Calculated properties

MS0 gives Al2 B1 P3 [Immm] a density of states within about 0.2 eV of the Fermi energy of 0.341 states/eV per atom.